Simulation summary

With r2SCAN+rVV10, we obtain for Al0.61Mg0.23B0.16O0.59N0.53 glass (remark: a learned potential made the glass) a mean bond length of 1.854 Å and a formation energy of -2.14 eV/atom.